Calculated properties

| Crystal | Symmetry | Case | Theory | Remark | Result |
|---|---|---|---|---|---|
| low-density amorphous structure of InGaZnO$_4$ at 5.53 grams per cubic centimetre | - | Zn atom (bonded to 4 O; 2.57 Å from the defect) at an O vacancy with one H 2.6 Å away (charge -1; as H on metal; the missing O was bonded to 2 In and 1 Zn; the metals nearest to the vacant site are In at 1.5 Å, In at 1.9 Å, Zn at 3.3 Å, Zn at 3.4 Å and Zn at 3.5 Å) | HSE06 on r²SCAN geometries | such values missed their lab check; a learned potential made the glass; the structure isn't a minimum in HSE06; metals trap two of the electrons, and in HSE06 such forms are almost never as stable as charge +1 | zinc-67 quadrupolar coupling C_Q 25.7 MHz |
| a single Ir adatom on Al(110) | - | - | transition-state theory on r²SCAN+rVV10 | this method missed its lab check on barriers; the adatom is metastable, as it's lower once it enters or rearranges the surface; the prefactor is assumed, and may be tenfold off | exchange frequency per pathway with a surface atom at 25 °C 22000 s⁻¹; exchange frequency per pathway with a surface atom at 100 °C 1.4e+06 s⁻¹; exchange frequency per pathway with a surface atom at 250 °C 1.7e+08 s⁻¹; exchange frequency per pathway with a surface atom at 400 °C 2.5e+09 s⁻¹ |
| amorphous phase of In-Ga-Zn-O with 1:1:2 cation stoichiometry | - | O atom (bonded to 1 In, 1 Ga and 1 Zn; to 1 In, 1 Ga and 2 Zn without the defect; 2.54 Å from the defect) at an O vacancy (charge 0; the missing O was bonded to 2 In, 1 Ga and 1 Zn; nearest metals Ga at 1.6 Å, In at 1.9 Å, Zn at 2.3 Å, In at 2.7 Å and Ga at 3.0 Å) | r2SCAN | not checked against measurements; a learned potential made the glass; includes a lasting rearrangement of the glass; with the core hole its sign may differ | initial-state O 1s binding energy relative to the average for oxygen in the defect-free film 0.22 eV; change in the atom's initial-state O 1s binding energy on introducing the defect -0.09 eV |
| Pca2₁ Hf$_{0.5}$Zr$_{0.5}$O$_2$ with Sr on 6.25% and Nb on 12.5% of the cation sites | - | fully relaxed, single Hf$_{13}$Zr$_{13}$Nb$_4$Sr$_2$O$_{64}$ SQS | PBEsol | not checked against measurements | ⟨ε$_∞$⟩ 5.47 |
| 4H-SiC | - | calcium-for-carbon substitution, 4H, Ca displaced from the h C lattice site, +3 charge state, 1 unpaired electron, no free-carrier scattering, defect density 1×10²⁰ /cm³, directional average | HSE06 (partly with r²SCAN force constants) + T-matrix and Boltzmann transport | the same calculation in r2SCAN missed its lab check on dopants that give free carriers; the defect's scattering is probably a little low; leaves out scattering by the defect's spin or reorientation; may not be converged in the phonon mesh; rough, as its electronic state depends on the k-points | phonon thermal conductivity at 200 K 177 W/(m K); phonon thermal conductivity at 400 K 100 W/(m K); phonon thermal conductivity at 600 K 75.9 W/(m K) |
| bare GaAs(111)A(2×2) slab | - | reaction InCl(g) → InCl* (adsorption of a growth species), 1.66 nm² surface cell | RPBE//r²SCAN+rVV10 | not checked against measurements | adsorbate binding energy E$_b$ (negative if bound) 0.00 eV |
| ordered Hf$_{0.5}$Zr$_{0.5}$O$_2$ | Pc | carbon-for-oxygen substitution paired with an yttrium-for-zirconium substitution, polar orthorhombic phase, Hf and Zr in alternate (001) planes, charge +2, spin 1/2, on the O site with 2 Hf and 2 Zr at a mean 2.19 Å, about C1 symmetry, nucleus: C with 2 O at 1.38 to 1.39 Å, 1 Hf at 2.26 Å and 2 Zr at 2.34 to 2.75 Å, part of the defect and with the most spin | DD-PBE0 on HSE06 geometries | - | ¹³C Fermi contact term a 68.9 MHz; anisotropic ¹³C HFC A$_{aniso}$ (A∥ = A$_{iso}$ + 2A_aniso) 62.3 MHz; Voronoi spin population of the atom 0.557 electrons |
| aqueous-phase silicon–nitrogen bond hydrolysis assisted by NH$_3$ in silicon nitride modeled as the Si(NH$_2$)F$_2$-N(SiH$_3$)$_2$ cluster | - | associative pathway, 3 additional explicit waters, etchant concentration 1 mol/L | r²SCAN-D4/SMD//B3LYP-D4 | this method missed its lab check | Gibbs energy ΔG of the post-reactive complex relative to the reactants at infinite separation (25 °C) -60.6 kJ mol⁻¹ |
| monoclinic ZrO2 | P21/c | F on O's site next to Sc on Zr's site, charge +1, spin 1/2, on the O site with 3 Zr at a mean 2.09 Å, about C1 symmetry, nucleus: F with 2 Zr at 2.18 to 2.29 Å and 1 Sc at 2.19 Å, part of the defect, 2.79 Å from the atom with the most spin | r²SCAN on HSE06 geometries | in a test radical the isotropic part was over 25% off the all-electron value | Fermi contact hyperfine constant for ¹⁹F 12.8 MHz; anisotropic hf coupling A$_{aniso}$ of ¹⁹F (A∥ = A$_{iso}$ + 2A_aniso) 15.6 MHz |
| α-quartz SiO2 | P3221 | Hf on Si's site next to Zr on Si's site, charge -1, spin 1/2, about C1 symmetry, nucleus: Si with 4 O at 1.58 to 1.63 Å, 5.16 Å from the atom with the most spin | DD-PBE0 on HSE06 geometries | a lower, rearranged state exists | Voronoi spin population of the atom 0.004 electrons |
| dissociation of adsorbed CH$_3$CH$_2$I into adsorbed CH$_2$CH$_2$I and H on PF$_3$-precovered Rh(111) (3.0 PF$_3$ per nm²) | - | surface cell area 1.01 nm² | harmonic transition-state theory on r²SCAN+rVV10//rev-vdW-DF2 | the same calculation in rev-vdW-DF2 missed its lab check on clean surfaces' barriers; an adsorbed state may be short-lived; the slab's lower magnetic state isn't used; further bonds break past the saddle | log10 of the reverse rate constant in s⁻¹ at 300 °C, per site at unit coverages 8.2 |
| β-Si$_3$N$_4$(0001) with surface densities of 6.0 nm⁻² for NH$_2$ and 6.0 nm⁻² for NH | - | band of the antisymmetric Mo-F stretch of F bonded to Mo (mixed with the motion of the slab's own bonds; 2 modes per cell) at the reacting site after the step N-H* + MoF6 → N-MoF5* + HF, cell area 1.5 nm² | PBEsol | such values missed their lab check in r2SCAN+rVV10; other bonds also changed, which the equation doesn't show; the product may have lower forms; less sure, as it couples to atoms that were held | harmonic band position averaged over modes with intensities as weights 609 cm-1 |
| aqueous-phase silicon–nitrogen bond hydrolysis assisted by H$_3$PO$_4$ in silicon nitride modeled as the Si(NH$_2$)F$_2$-NH$_2$ cluster | - | associative pathway, 3 additional explicit waters, etchant concentration 1 mol/L | ωB97M-V/SMD//B3LYP-D4 | this method missed its lab check | free energy of intermediate 1 (adduct) at 25 °C with respect to the separated reactants -29.3 kJ mol⁻¹ |
| bare (111)-oriented silver surface | - | ordered monolayer of the carboxylic acid C7HF5O2 (R-COOH → RCOO* + ½ H2, R = pentafluorophenyl), surface density 3.97 molecules per nm², 2 in each cell | optB88-vdW on rev-vdW-DF2 geometries | not checked against measurements | ΔE$_{rxn}$ per molecule (vs uncoated surface + gas, negative if favourable) -1.06 eV |
| w-AlN with 6.25% Zr and 2.08% compensating vacancies on the cation sublattice | - | (0001) film biaxially strained by -2%, one Al$_{44}$Zr$_3$N$_{48}$ SQS, P reversal in 48 f.u., lowest path found, path unconstrained | PBEsol | not checked against measurements | barrier height for polarization switching 77.9 meV per formula unit |
| the gas-phase protolysis HfCl4 + (CH3)2NNH2 → Hf(CH3N(CH3)NH)Cl3 + HCl | - | - | transition-state theory with Eckart tunneling on r²SCAN-D4//ωB97X-D3(BJ) | the same calculation in ωB97M-V missed its lab check on rates | log₁₀ of the second-order rate constant (cm³ molecule⁻¹ s⁻¹) in the infinite-pressure limit at 100 °C -16.7; log₁₀ of the second-order rate constant (cm³ molecule⁻¹ s⁻¹) in the infinite-pressure limit at 200 °C -16.3; log₁₀ of the second-order rate constant (cm³ molecule⁻¹ s⁻¹) in the infinite-pressure limit at 300 °C -16.0; log₁₀ of the second-order rate constant (cm³ molecule⁻¹ s⁻¹) in the infinite-pressure limit at 400 °C -15.7 |
| the reaction Al(CH3)3Cl* + ZrCpCl2* → Zr(CH3)CpCl2* + Al(CH3)2Cl* on Al-terminated D023-ZrAl3(110) | - | - | rev-vdW-DF2 | - | aluminum-carbon distance in the activated complex (bond being broken) 2.68 Å; forming C-Zr bond distance at the TS 2.37 Å; ν‡ (magnitude of the imaginary frequency, fixed slab) 69 cm-1; net Bader charge of the adsorbate at the transition state -1.07 e; zero-point vibrational energy correction to the forward reaction barrier 0.01 eV |
| AlN(10$\bar{1}$0) with one OH adsorbed at each top-layer Al site and one H at each top-layer N site | - | B atom (bonded to 3 Cl, and to O of the surface) of intact adsorbed BCl3, adsorbed at a surface density of 1.08 × 10¹⁴ per cm² | HSE06 ΔSCF on r²SCAN+rVV10 geometries | not checked against measurements; the surface is metastable, as it has a lower form; a bond of the surface opens | B 1s chemical shift referenced to the boron atom bonded to 3 Cl in the free BCl$_3$ molecule -3.01 eV |
| gas-phase oxidative addition Pt(CH3)2(cod) + HBr → PtH(CH3)2(cod)Br | - | cod: 1,5-cyclooctadiene | transition-state theory with Eckart tunneling on PW6B95-D3(BJ)//ωB97X-D3(BJ) | the same calculation in ωB97M-V missed its lab check on rates; may be far slower at low pressure | log₁₀ of the second-order rate constant (cm³ molecule⁻¹ s⁻¹) in the infinite-pressure limit at 100 °C -23.7; log₁₀ of the second-order rate constant (cm³ molecule⁻¹ s⁻¹) in the infinite-pressure limit at 200 °C -21.6; log₁₀ of the second-order rate constant (cm³ molecule⁻¹ s⁻¹) in the infinite-pressure limit at 300 °C -20.2; log₁₀ of the second-order rate constant (cm³ molecule⁻¹ s⁻¹) in the infinite-pressure limit at 400 °C -19.1 |
| bare Mo(110) | - | band of the symmetric Si-C stretch of CH3 bonded to Mo and Si (one mode per cell) at the reacting site before the step Cl* + SiMe3* → SiMe3Cl (earlier: SiMe3Cl dissociates at its bond to Cl), 1.1 nm² cell | r²SCAN+rVV10 | such values missed their lab check in r2SCAN+rVV10 | harmonic vibrational frequency 594 cm-1; harmonic frequency of the deuterated isotopologue (D replacing H) 557 cm-1 |
| the reaction W(CH3)6(g) + 6 H2O2(g) → W(s) + 6 CO2(g) + 15 H2(g) | - | - | optB88-vdW//rev-vdW-DF2 | this method missed its lab check, putting depositions too far uphill | electronic energy of reaction -16.14 eV; Gibbs reaction energy at 200 °C, all gases at 1 bar each -26.42 eV; Gibbs reaction energy at 300 °C, all gases at 1 bar each -28.02 eV; Gibbs reaction energy at 400 °C, all gases at 1 bar each -29.63 eV |
| GeO$_2$/Ge(001) | - | O atom (bonded to 2 Ge at 1.74 to 1.76 Å with an angle of 128°; 4.2 Å from the defect's centre; at the interface) at a Ge dangling bond (backed by three Ge) (charge 0; spin moment 1 μB; 1.4 Å into the Ge from the interface) in a stack | HSE06 | one small model of the interface | q_O (IAO, ground state) -0.83 e |
| rutile (TiO$_2$) | - | cobalt-for-titanium substitution, charge +2, spin 3/2, about Cs symmetry, nucleus: Ti with 6 O at 1.82 to 2.17 Å, 2.17 Å from the atom with the most spin | DD-PBE0 on HSE06 geometries | not checked against measurements; a lower, rearranged state exists | ⁴⁷Ti quadrupolar coupling constant 22.2 MHz |
| CHCN adsorbed on RuAl(110) exposing both Al and Ru atoms | - | - | RPBE//rev-vdW-DF2 | the same calculation in rev-vdW-DF2 missed its lab check | ΔE$_f$ (vs. CH$_4$(g), NH$_3$(g), H$_2$(g)) 4.20 eV |
| O(2×2)/Ru(0001) surface with hcp-site O at 1/4 ML coverage | - | surface Ru atom (bonded to 9 Ru, and to N of the adsorbate; 1.1 Å below the adsorbate-free surface's top heavy atom) beside intact adsorbed HNEt2, adsorbed at a surface density of 0.99 × 10¹⁴ per cm² | r²SCAN+rVV10 | - | shortest Ru–Ru bond 2.62 Å; length of the longest ruthenium–ruthenium bond 2.73 Å; Ru–N bond length to the adsorbate 2.31 Å |
| TaB$_2$ | P6/mmm | vacancy-mediated platinum diffusion, substitutional on the Ta site, paired with V_Ta | RPBE on r²SCAN geometries | the same calculation in r2SCAN missed its lab check | activation energy of diffusion at a fixed vacancy concentration 4.39 eV |
| gas-phase reaction Ru(EtCp)(dmpd) + Si(NH2)4 → Ru(EtCp)(NH2) + Si(NH2)3(CH(C(CH2)(CH3))2) | - | second reactant: a molecular model of an amino group; surface modeled: silicon nitride; dmpd: 2,4-dimethylpentadienyl | ωB97X-D3(BJ) | another of the model's groups binds in the highest saddle, which may lie too low | singlet TS entropy with respect to the isolated reactants (step 1 of 2, 298 K, 1 bar) -197.1 J/(mol K); vibrational zero-point term in H(TS) − H(separated reactants) for elementary step 1 of 2 along the singlet route 7.0 kJ mol⁻¹ |
| a parallel bilayer of GaSe-type GaTe in AbbA BccB stacking | - | sites lettered from the bottom, anions in capitals | r²SCAN+rVV10 | not checked against measurements | out-of-plane potential difference (top minus bottom, in vacuum) -39.4 mV; mean on-site electrostatic potential of the top layer with respect to that of the bottom layer -40.9 mV; 2D electron density lost by the bottom layer to the top layer 1.19 ×10¹² cm⁻² |
| amorphous phase of In-Ga-Zn-O with 2:3:1 cation stoichiometry | - | In atom (with a share of the trapped electrons; neighbours O at 2.12, 2.22, 2.30 and 2.40 Å; nearest metal Ga at 2.75 Å; 1.8 Å from the defect) at an O vacancy (charge 0; the missing O was bonded to 1 In, 1 Ga and 1 Zn; nearest metals In at 1.8 Å, Ga at 2.0 Å, Zn at 2.2 Å, In at 3.3 Å and In at 3.5 Å) | r2SCAN | not checked against measurements; a learned potential made the glass; includes a lasting rearrangement of the glass; with the core hole its sign may differ | initial-state In 1s binding energy relative to the average for indium in the defect-free film 0.56 eV; change in the atom's initial-state In 1s binding energy on introducing the defect 0.17 eV |
| Cu(111) with no preadsorbed species | - | band of the C-O stretch of CO bonded to Mo (the lower in wavenumber of 2 such; 4 modes per cell) at the reacting site after the step Mo(CO)6 → Mo(CO)5* + CO*, cell area 0.9 nm² | rev-vdW-DF2 | not checked against measurements; the product may have lower forms | IR intensity per cell from the dynamic dipole normal to the surface 14 km/mol |
| amorphous ZrF$_4$ | - | reaction Zr(acac)4* → Zr vacancy + Zr(acac)4(g) at a top Zr atom (originally bonded to 6 F), 1.39 nm² surface cell | HSE06-D3(BJ)//r²SCAN+rVV10 | not checked against measurements; a state may be metastable; crowded by its periodic images; one site of one small amorphous model | ΔE$_{des}$ of the etch product 2.57 eV |
| substitutional C on Si sites at the MoSi$_2$(110)/TaN(0001) interface (tetragonal MoSi$_2$, Ta-terminated WC-type TaN) | - | 1 solute per 0.71 nm², 4:9 surface unit cell match, twist angle 0.1°, TaN strain 2.8% and 2.5% | PBEsol | the same calculation in r2SCAN missed its lab check; an idealized interface, with no sites tried inside the TaN; the conductor would break within itself first | Rice-Wang ΔW$_{sep}$ per solute, solute retained on the cleaved MoSi$_2$ surface (< 0 embrittling) 0.98 eV |